DFT (r2SCAN) run on RbClF6 [R-3] finished: a-axis length = 7.496 Å, unit-cell edge length c = 7.400 Å, crystallographic density D_x = 3.249 g/cm³, mean nearest-neighbor separation = 1.942 Å, mean interatomic distance between rubidium and its 12 nearest neighbouring atoms = 2.988 Å
DFT-LDA run on Fe2MgSc3 [P4/mmm, No. 123], (101) face, d_slab = 11.9 Å finished: calculated band gap E_g = 0.00 eV
hybrid DFT (HSE06) run on Co2La5Te [Fmmm, No. 69], I substituting for Te (ITe), 1 of 4 replaced finished: substitutional energy = 1.12 eV
r²SCAN+SOC run on SiZr2 [P-62m, No. 189], (10-10) face, d_slab = 6.3 Å finished: work function Φ = 3.71 eV
DFT (r2SCAN) run on BeGeTe4Tl2 [I-42m, No. 121], Bi substituting for Be (BiBe), 1 of 4 replaced finished: calculated largest E_g near the Fermi energy = 0.328 eV, calculated energy separation between the highest filled and lowest empty states = 0.000 eV
vdW-DF2 run on Cu2I3Rb [Pnma, No. 62] finished: calculated largest E_g near the Fermi energy = 2.306 eV, calculated energy separation between the highest filled and lowest empty states = 2.306 eV
DFT (PBEsol) run on AuCoS2 [R-3m, No. 166], (10-10) face, d_slab = 4.8 Å finished: maximum local spin moment = 0.819 Bohr magnetons
DFT (r2SCAN) run on Ge6Ru7Sc4 [Im-3m, No. 229], Mn substituting for Ru (MnRu) (6-fold site), 1 of 14 replaced finished: a-axis length = 8.123 Å, avg. dopant–NN distance (6 neighbors) = 2.537 Å, per-atom volume change ΔV/V_0 = 0.491 %
PET-OMAD-S (machine-learned potential) run on CaIr2Rh6Sr3 [R3m, No. 160] finished: E_form = -0.25 eV atom⁻¹
DFT-LDA run on Ge3SSeTe [Cm, No. 8], (010) face, d_slab = 7.9 Å (remark: doubtful: it includes the strain energy of another functional's geometry) finished: surface energy γ = 0.40 J m-2
optB88-vdW run on Bi2O9Si3 [P6_3/m, No. 176] (remark: doubtful: it includes the strain energy of another functional's geometry) finished: E_form = -2.47 eV atom⁻¹
DFT-LDA run on Sc2BiO [P4/nmm] (remark: doubtful: it includes the strain energy of another functional's geometry) finished: E_form = -2.08 eV atom⁻¹